Calculated properties

We ran DFT-PBE on Sr3Bi4 [Fdd2, no. 43] and found that its computed bandgap is 0.00 eV.
When cubic STO [Pm-3m, no. 221] (under biaxial strain of +2.4% in the (001) plane) is calculated with GW (G₀W₀@PBE), the computed bandgap is 3.01 eV. When unstrained SrTiO3 (cubic perovskite, Pm-3m) is measured, the band gap is 3.2 eV.
We ran hybrid DFT (HSE06) on SbOH [Fddd] (at 9 GPa) and found that its computed bandgap is 0.00 eV.
We ran DFT-PBE on LiBiTi2O6 [Pmm2, no. 25] (uniaxial ε_[100] = +2.4%, ε_⊥ = 0) and found that its computed bandgap is 2.69 eV.
When a sheet of BiAsSTe2 (at the lattice parameters of BiSbSTe2) is calculated with HSE06@PBE, the computed bandgap is 1.19 eV.
When MgSe [P63mc] is calculated with HSE06@PBE, the computed bandgap is 3.42 eV. Experiment gives MgSe (zincblende, F-43m) a band gap of 4.0 eV.
We ran hybrid DFT (HSE06) on ScGaP2O8 [P-4, no. 81] and found that its computed bandgap is 6.86 eV.
We ran B3LYP on InGa3O6 [Cm, no. 8] (under biaxial strain of -1% in the (010) plane) and found that its computed bandgap is 3.77 eV. When (In0.25Ga0.75)2O3 (alloy) is measured, the band gap is 4.55 eV (PLD film).
We ran DFT (LDA) on SnGeBi2Te5 [R3m, no. 160] (remark: doubtful: the gap is so narrow that the bands may be crossed or inverted) and found that its computed bandgap is 0.03 eV.
When TaNb7N8 [Pmm2] (+4.5% uniaxial strain along [010], other dimensions held) is calculated with PW91, the computed bandgap is 0.00 eV.
When GaAl2As3 [Imm2, no. 44] (P = 6 GPa) is calculated with HSE06@PBE, the computed bandgap is 1.95 eV.
When TaSbO5 [I4mm, no. 107] (P = 1.5 GPa) is calculated with HSE06@PBE, the computed bandgap is 3.82 eV.
We ran AM05 on nickel titanium (TiNi) [P-6m2, no. 187] (at the lattice parameters of TiCu) and found that its computed bandgap is 0.00 eV. Experiment gives unstrained TiNi (phase not stated) a band gap of 0 eV (metallic, no gap).
When Mn2Cu3 [C2/m, no. 12] (under biaxial strain of +3% in the (001) plane) is calculated with TPSS, the computed bandgap is 0.00 eV.
We ran PBE0 on zinc-blende aluminium phosphide and found that its computed bandgap is 2.93 eV. When it is measured, the band gap is 2.45 eV (300 K, indirect).
We ran DFT-PBE on Mg2ZnO3 [P-3m1, no. 164] (under uniaxial strain of +3% in the [0001] direction) and found that its computed bandgap is 2.68 eV.